compound & case & functional & remark & result \\
\hline
lutetium and niobium co-doped tetragonal-phase ZrO2 (P42/nmc), at 12.5% and 12.5% of cation sites, respectively & zero external stress, random alloy modelled by one Zr24Lu4Nb4O64 SQS & r2SCAN+rVV10 & - & CN_eff(O) 3.1; average bond length of O 2.130 angstrom \\
Pca2₁ HfO2 with Al on 6.25% and Ta on 6.25% of the cation sites & (001) film, in-plane biaxial strain -2%, a single quasi-random Hf28Al2Ta2O64 configuration & r2SCAN+rVV10 & - & CN_eff(O) 3.3; average bond length of O 2.090 angstrom \\
Zn0.67Mg0.33O:Sn with compensating cation vacancies, layered hexagonal with the layers fixed flat, cation-site fractions 2.08% Sn and 2.08% vacant & zero external stress, random alloy modelled by one Zn30Mg16SnO48 SQS & r2SCAN+rVV10 & - & CN_eff(O) 4.5; average bond length of O 2.029 angstrom \\
nonpolar Pbcn phase of HfO2 with 6.25% of the cations replaced by Gd, 3.12% by Ti and 1.56% of the O atoms removed for charge neutrality & zero external stress, random alloy modelled by one Hf29Gd2TiO63 SQS & r2SCAN+rVV10 & - & CN_eff(O) 2.8; average bond length of O 2.077 angstrom \\
P42/nmc-phase ZrO2 with 12.5% Y and 6.25% Si cation substitution, compensated by vacancies on 3.12% of the O sites & zero external stress, random alloy modelled by one Zr26Y4Si2O62 SQS & r2SCAN+rVV10 & - & CN_eff(O) 3.2; average bond length of O 2.104 angstrom \\
monoclinic P21/c Hf0.5Zr0.5O2 with 3.12% cation-site Mg doping and 1.56% of O sites vacant for charge compensation & on a (111) polar-phase template at +1% epitaxial strain, in its own energetically favored orientation, one Zr16Hf15MgO63 quasirandom configuration & r2SCAN+rVV10 & - & CN_eff(O) 3.4; average bond length of O 2.121 angstrom \\
Hf0.5Zr0.5O2 in the tetragonal P42/nmc structure with Mg replacing 6.25% of the cations, charge-balanced by vacancies on 3.12% of the O sites & on a (111) polar-phase template at +2% epitaxial strain, in its own energetically favored orientation, one Hf15Zr15Mg2O62 quasirandom configuration & r2SCAN+rVV10 & the tetragonal cell is distorted, and is tetragonal only on average & CN_eff(O) 3.4; average bond length of O 2.145 angstrom \\
Hf0.5Zr0.5O2 in the tetragonal P42/nmc structure with Ba replacing 3.12% of the cations, charge-balanced by vacancies on 1.56% of the O sites & on a (111) polar-phase template at +3% epitaxial strain, in its own energetically favored orientation, one Zr16Hf15BaO63 quasirandom configuration & r2SCAN+rVV10 & the tetragonal cell is distorted, and is tetragonal only on average & CN_eff(O) 3.3; average bond length of O 2.147 angstrom \\
wurtzite GaN with Zn on 2.08% of the cation sites and O on 2.08% of the anion sites & stress-free, one quasi-random Ga47ZnN47O cell & r2SCAN+rVV10 & - & CN_eff(O) 3.8; average bond length of O 1.994 angstrom \\
polar orthorhombic (Pca21) Hf0.5Zr0.5O2 with Ce on 6.25% of the cation sites & (111) film at +3% biaxial strain, one quasi-random Hf15Zr15Ce2O64 cell & r2SCAN+rVV10 & - & CN_eff(O) 3.3; average bond length of O 2.156 angstrom \\
polar orthorhombic (Pca21) Hf0.5Zr0.5O2 with Sc on 6.25% of the cation sites and compensating vacancies on 1.56% of the O sites & (001) film at +3% biaxial strain, one quasi-random Hf15Zr15Sc2O63 cell & r2SCAN+rVV10 & - & CN_eff(O) 3.3; average bond length of O 2.149 angstrom \\
wurtzite Zn0.67Mg0.33O with Li on 4.17% of the cation sites and compensating vacancies on 2.08% of the O sites & stress-free, one quasi-random Zn30Mg16Li2O47 cell & r2SCAN+rVV10 & - & CN_eff(O) 4.0; average bond length of O 1.963 angstrom \\
zinc blende Zn0.67Mg0.33O with Y on 8.33% of the cation sites and compensating vacancies on 4.17% of the cation sites & stress-free, one quasi-random Zn26Mg16Y4O48 cell & r2SCAN+rVV10 & - & CN_eff(O) 3.7; average bond length of O 1.979 angstrom \\
polar orthorhombic Hf0.5Zr0.5O2 (space group 29) with a cation-site Ge fraction of 6.25% & on a (111) polar-phase template at 0% epitaxial strain, in its own energetically favored orientation, one Hf15Zr15Ge2O64 quasirandom configuration & r2SCAN+rVV10 & - & CN_eff(O) 3.2; average bond length of O 2.109 angstrom \\
m-phase ZrO2 (P21/c) containing aluminum at 6.25% and tungsten at 3.12% of all cations & zero external stress, random alloy modelled by one Zr29Al2WO64 SQS & r2SCAN+rVV10 & - & CN_eff(O) 3.3; average bond length of O 2.113 angstrom \\
Pca2₁ ZrO2 with Y on 6.25% and Nb on 6.25% of the cation sites & (001) film, in-plane biaxial strain +2%, a single quasi-random Zr28Y2Nb2O64 configuration & r2SCAN+rVV10 & - & CN_eff(O) 3.2; average bond length of O 2.149 angstrom \\
zinc blende Zn0.67Mg0.33O with Sr on 8.33% of the cation sites & stress-free, one quasi-random Zn28Mg16Sr4O48 cell & r2SCAN+rVV10 & - & CN_eff(O) 3.8; average bond length of O 1.981 angstrom \\
tetragonal (P42/nmc) Hf0.5Zr0.5O2 with Ga on 6.25% of the cation sites and compensating vacancies on 1.56% of the O sites & clamped to the polar phase's (111) plane at +2% biaxial strain, in its own lowest orientation, one quasi-random Hf15Zr15Ga2O63 cell & r2SCAN+rVV10 & the tetragonal cell is distorted, and is tetragonal only on average & CN_eff(O) 3.1; average bond length of O 2.114 angstrom \\
cation-anion co-doped m-Hf0.5Zr0.5O2 (P21/c), La on 6.25% of cation sites, F on 3.12% of anion sites & zero external stress, random alloy modelled by one Hf15Zr15La2O62F2 SQS & r2SCAN+rVV10 & - & CN_eff(O) 3.4; average bond length of O 2.142 angstrom; CN_eff(F) 2.7; average bond length of F 2.222 angstrom \\
polar orthorhombic (Pca21) Hf0.5Zr0.5O2 with Ca on 3.12% of the cation sites and compensating vacancies on 1.56% of the O sites & (111) film at +3% biaxial strain, one quasi-random Zr16Hf15CaO63 cell & r2SCAN+rVV10 & - & CN_eff(O) 3.3; average bond length of O 2.149 angstrom \\
monoclinic P21/c Hf0.5Zr0.5O2 with 6.25% cation-site Y doping and 1.56% of O sites vacant for charge compensation & on a (001) polar-phase template at -3% epitaxial strain, in its own energetically favored orientation, one Hf15Zr15Y2O63 quasirandom configuration & r2SCAN+rVV10 & - & CN_eff(O) 3.3; average bond length of O 2.108 angstrom \\
B-doped antipolar orthorhombic Pbca Hf0.5Zr0.5O2 with 6.25% B on the cation sites and 1.56% charge-compensating O vacancies on the O sites & zero external stress, random alloy modelled by one Hf15Zr15B2O63 SQS & r2SCAN+rVV10 & - & CN_eff(O) 3.1; average bond length of O 2.058 angstrom \\
polar orthorhombic (Pca21) Hf0.5Zr0.5O2 with La on 6.25% of the cation sites and compensating vacancies on 1.56% of the O sites & clamped to the polar phase's (001) plane at +1% biaxial strain, in its own lowest orientation, one quasi-random Hf15Zr15La2O63 cell & r2SCAN+rVV10 & - & CN_eff(O) 3.3; average bond length of O 2.144 angstrom \\
P42/nmc-phase ZrO2 with 6.25% Gd and 3.12% Si cation substitution, compensated by vacancies on 1.56% of the O sites & zero external stress, random alloy modelled by one Zr29Gd2SiO63 SQS & r2SCAN+rVV10 & - & CN_eff(O) 3.2; average bond length of O 2.128 angstrom \\